DFT results

Within DFT (PBE), CuIn3 (space group P4/mmm) is found to have a computed band gap of 0.00 eV.